Calculated properties

We ran optB88-vdW//rev-vdW-DF2 on the reaction (CH3)2NNH2* → CH3N(CH2)NH2* + H* on Ru(0001) precovered with 1.9 (Cp) per nm² (1.59 nm² cell) (remark: the same calculation in rev-vdW-DF2 missed its lab check on clean surfaces' barriers; the clean surface's cell may differ in width) and found that its change in transition-state energy from the clean surface, with both energies relative to the gas is 0.59 eV.
When interstitial N in α-Al2O3 in R-3c (net spin 0 μB at charge +3 and 1 μB at charge +2) is calculated with HSE06 (remark: the same atoms are lower as another defect), the (3+/2+) triple donor level above the valence band is 1.43 eV and the (3+/2+) triple donor level below the conduction band is 6.68 eV.
We ran PBE0-D3(BJ)/SMD//B3LYP-D4 with no outer waters on the aqueous conversion of [WO2(C9H6NO)(OH)2]⁻ (distorted octahedral, singlet, ligand bound by 1 phenolic O and 1 ring N) to [WO3(C9H6NO)]⁻ (trigonal bipyramidal, singlet, ligand bound by 1 phenolic O and 1 ring N) (balanced by liquid water; ligand, in any protonation state: 8-hydroxyquinolinate) (remark: not checked against measurements) and found that its standard Gibbs energy change (ΔG°, 25 °C) is 1.7 kJ/mol.
When a free-standing (210) film of 8 cation layers cut from antipolar orthorhombic (Pbca) Hf0.5Zr0.5O2 (indexed on a 10.0 × 5.2 × 5.1 Å cell, Hf and Zr in alternate planes, with 6 H2O taken up on each face per 73 Å² cell) is calculated with r2SCAN+rVV10 (remark: not checked against measurements; sensitive to the arrangement of H), the avg. bond length (cation layer no. 7 from the higher-vacuum-level surface) is 2.140 Å and the avg. bond length (cation layer no. 8 from the higher-vacuum-level surface) is 2.137 Å.
When the complex formed by a nitrogen-on-oxygen substitution and a tantalum-on-zirconium substitution in m-ZrO2 (charge -1, spin 1/2, on the O site with 4 Zr at a mean 2.21 Å, about C1 symmetry, nucleus: Zr with 6 O at 2.07 to 2.32 Å and 1 N at 2.19 Å, 3.26 Å from the atom with the most spin) is calculated with HSE06 (remark: not checked against measurements), the ⁹¹Zr nuclear quadrupole coupling constant (NQCC) is 29.2 MHz and the η_Q is 0.75.
We ran transition-state theory with Eckart tunneling on ωB97M-V//ωB97X-D3(BJ) (ωB97X-V for some structures) on the gas-phase oxidative addition Ru(cymene) + CH3OH → RuH(cymene)(CH3O) (cymene: p-cymene) (remark: this method missed its lab check on rates; needs a change of spin, so may be far slower; another path, which needs no crossing of spins, may set the rate; may be far slower at low pressure) and found that its log10 of the per-collision reaction probability for the singlet pathway at 100 °C in the high-pressure limit is -6.3, its log10 of the per-collision reaction probability for the singlet pathway at 200 °C in the high-pressure limit is -6.4, its log10 of the per-collision reaction probability for the singlet pathway at 300 °C in the high-pressure limit is -6.5 and its log10 of the per-collision reaction probability for the singlet pathway at 400 °C in the high-pressure limit is -6.5.
We ran HSE06 on a ruthenium-on-gallium substitution in zincblende GaP (charge -1, spin 1, about C3v symmetry, nucleus: P with 1 Ru at 2.30 Å and 3 Ga at 2.33 to 2.37 Å, 2.3 Å from the atom with the most spin, mean of 3 alike) (remark: the ground state is unsure; the isotropic part lacks core polarization) and found that its isotropic hfcc a(³¹P) is 51.4 MHz and its ³¹P anisotropic hyperfine coupling constant b (A∥ = a + 2b) is 9.57 MHz.
We ran RPBE ΔSCF on r2SCAN+rVV10 geometries on a Cl atom (in ClMoO2; bonded to Mo) of reacted MoO2Cl2 (split into ClMoO2 (on Ni) and Cl (on Ni)) on bare Ni(111) slab (coverage 1.20 per nm²) (remark: not checked against measurements; other products may be lower) and found that its Cl 2p3/2 BE shift (after adding the work function of the surface without adsorbates, reference: Cl attached to Mo in MoO2Cl2 vapor) is -3.04 eV.
When the Si-Si bond-breaking attack of NH2O⁻(aq) on the SiH2F-SiH3 cluster model of silicon (3 further explicit waters, etchant at 1 mol/L, associative path) is calculated with PBE0-D3(BJ)/SMD//B3LYP-D4 (remark: this method missed its lab check), the ΔG_RC relative to isolated reactants (T = 25 °C) is 24.7 kJ/mol, the Gibbs free energy of the first intermediate (adduct) relative to the separated reactants at 25 °C is -19.6 kJ/mol, the free energy of the second transition state (formation of the Si–O bond) relative to the isolated reactants at 25 °C is 18.6 kJ/mol, the Gibbs free energy of the second intermediate (adduct) relative to the separated reactants at 25 °C is 8.4 kJ/mol, the ΔG_TS3 relative to the separated reactants, Si-Si cleavage, 25 °C is 19.2 kJ/mol and the Gibbs energy at 25 °C of the third reaction intermediate (bond broken, new group bonded to the center) minus that of the separated reactants is -22.0 kJ/mol.
We ran r2SCAN+rVV10 on a shorted capacitor of tetragonal (P42/nmc) ZrO2 (100) between Ni(001) electrodes (8 cation planes thick, clamped to the polar phase's lattice, pseudocubic indices, fourfold axis in the plane along the polar phase's long axis, fcc Ni strained to fit the film, abrupt single-domain model, planes counted from an interface, mean of both sides) (remark: not checked against measurements) and found that its mean QTAIM charge of the cations in cation plane 1 is 2.49 e, its mean QTAIM charge of the cations in cation plane 2 is 2.68 e, its mean QTAIM charge of the cations in cation plane 3 is 2.68 e and its mean QTAIM charge of the cations in cation plane 4 is 2.68 e.
We ran rev-vdW-DF2 on an ordered monolayer of the carboxylic acid C11H5F17O2 (R-COOH → RCOO* + ½ H2, R = 1H,1H,2H,2H-perfluorodecyl) on adsorbate-free Nb(110) surface (remark: not checked against measurements; a small difference, which magnifies errors; at one density or more, a carboxylate has bent over, and binds through its carbon too) and found that its energy change per molecule added on taking the packing density from 2.61 to 3.26 per nm² (negative if energy is released) is -4.6 eV and its energy change per molecule added on taking the packing density from 3.26 to 3.72 per nm² (negative if energy is released) is -2.9 eV.
When Si_Hf near the o-Hf0.5Zr0.5O2(100)/a-SiO2 interface (0.1 Å into the amorphous SiO2 from interface 1, at a site bonded to 6 O, Fermi level at the VBM of orthorhombic Hf0.5Zr0.5O2, against Si and hcp Hf) is calculated with HISS (remark: one site in one model; includes a wider rearrangement of the stack; not converged with the cell's size; a hybrid's energy for a metal is a doubtful reference; not checked against measurements), the E^f (q = 0) is 2.67 eV, the E^f (q = -1) is 8.87 eV and the E^f (q = -2) is 14.40 eV.
When thermal ALD of MoSi2 on Si-terminated hexagonal MoSi2(10-11) from MoH2Cp2, then Si3H8 (doses: 10 Pa for 2 s then 100 Pa for 10 s, with 5 s purges) is calculated with a mean-field microkinetic model on r2SCAN+rVV10//rev-vdW-DF2 (worse than guessing on published processes) (remark: this model missed its lab check; growth from the precursor alone may be false; the model has no sink for the precursor's carbon, so any that stays limits growth; saturation is unsure, as dense layers rebuild the surface; no growth of MoSi2, with solid SiC favoured; that may be false, as this functional puts deposition too far uphill), the net Mo gain per ALD cycle at a substrate temperature of 200 °C is 0.00 atoms/nm² and the net Si gain per ALD cycle at a substrate temperature of 200 °C is 0.00 atoms/nm².
We ran r2SCAN+rVV10 on the band of the symmetric C-H stretch of CH3 bonded to C (one mode per cell) at the reacting site after the step O-H* + O-Si(nPr)Cl2* → (O)2Si(nPr)Cl* + HCl (earlier: Si(nPr)Cl3 binds at O-H and loses Cl as HCl) on a-SiO2 surface at a coverage of 4.1 OH/nm² (1.5 nm² cell) (remark: not checked against measurements; one small patch, and a learned potential made the glass; the product may have lower forms) and found that its IR intensity per cell with the field normal to the surface is 8.4 km/mol.
We ran LAK with a full core hole on r2SCAN geometries on an O atom (neighbours Ga at 1.82 Å (which has 4 O), Zn at 2.04 Å (4 O), In at 2.07 Å (5 O)) in amorphous In-Ga-Zn oxide (In:Ga:Zn = 1:3:2) (defect-free, quenched sample 7, 1 eV broadening, energy scale calibrated to ZnO's measured peak) (remark: not checked against measurements; a learned potential made the glass) and found that its O K-edge absorption cross section at the 1st of 4 peaks is 0.78 Mb, its O K-edge XAS peak cross-section (peak 2 of 4) is 0.85 Mb, its σ_peak (O K-edge XAS, peak 3 of 4) is 0.70 Mb and its σ_abs at the 4th of 4 O K-edge maxima is 0.40 Mb.
When a ruthenium-on-germanium substitution in alpha-quartz GeO2 is calculated with HSE06 (remark: not converged with the cell's size; less sure for a partly filled d or f shell; a charge may not be stable; the carriers may be the host's own; the host's gap may be too narrow), the (3+/2+) triple donor level above the valence band is 0.23 eV.
We ran DD-PBE0 on HSE06 geometries on Ba on Hf's site next to interstitial H in monoclinic HfO2 in P21/c (charge 0, spin 1/2, about C1 symmetry, nucleus: Ba with 8 O at 2.39 to 3.22 Å and 1 H at 2.95 Å, part of the defect, 4.43 Å from the atom with the most spin) (remark: this charge is never the stable one) and found that its quadrupole coupling constant eQV_zz/h of ¹³⁷Ba is -126 MHz and its spin density integrated over the atom's Voronoi cell is 0.023 electrons.
We ran r2SCAN+rVV10 on Y/Mo-codoped HfO2 in the antipolar Pbca phase, 6.25 cation% Y and 3.12 cation% Mo (stress-free, one quasi-random Hf29Y2MoO64 cell) (remark: not checked against measurements) and found that its relative energy (polar Pca2_1 phase = 0) is -18.9 meV per formula unit.
When one impact of a neutral 25 eV Ar atom on Si(100)-(2×1), with one H on each dimer atom, after adding 5.1 HF per nm² (incident along the normal, on a line that passes 1.55 Å from F 0.4 Å above the top and 1.44 Å from Si 0.5 Å below the top, slab at 0 K, at the moment of the greatest force on the projectile) is calculated with r2SCAN (remark: not checked against measurements; one trajectory, not a mean), the potential energy with respect to the substrate at rest and the projectile at infinite separation is 4.23 eV.
When S on N's site at the threading screw (c-type) dislocation in AlN in P6_3mc (Burgers vector [0001], line along [0001], lowest core structure found, one defect per 10.0 Å of line) is calculated with r2SCAN (remark: this method missed its lab check in Si), the dislocation binding energy of the defect with charge +1, positive if attractive is 3.10 eV.
When H loss from adsorbed SiH2I2 to give SiHI2* and H* on the Co/Si termination of CoSi(100) after preadsorption of 3.4 CH2CHCH2/nm² (1.17 nm² cell) is calculated with RPBE//rev-vdW-DF2 (remark: the layer rearranges into a higher form than its reference, and a lower one may exist; the clean surface's value is doubtful; the top lies below the separated reactants or products), the change in transition-state energy from the clean surface, with both energies relative to the gas is 1.08 eV.
We ran optB88-vdW//rev-vdW-DF2 on SiHCl3 adsorbed on Ru/Si-terminated CsCl-type RuSi(110) precovered with 3.1 PF3 per nm² (0.97 nm² cell) (remark: the same calculation in rev-vdW-DF2 missed its lab check on clean surfaces) and found that its adsorption energy (negative values indicate binding) is -0.62 eV.
We ran rev-vdW-DF2 with HSE06 band edges on Fe on Si's site in ZrSiO4 in I41/amd (with the pure elements as reservoirs) (remark: not checked against measurements) and found that its formation energy (E_F = E_g/2) is 5.71 eV and its stable charge state q at midgap E_F is -1 e.
When La,P-codoped polar orthorhombic Hf0.5Zr0.5O2 (Pca2₁) with 3.12% La and 3.12% P on the cation sites (stress-free, one quasi-random Hf15Zr15LaPO64 cell, uniform polarization reversal through the tetragonal structure) is calculated with r2SCAN (remark: not checked against measurements), the activation barrier for ferroelectric switching is 32.8 meV per formula unit, the end-point energy difference of the switching path (final minus initial) at fixed dopant arrangement is -8.8 meV per formula unit and the half the switched polarization along c is 39.6 μC cm⁻².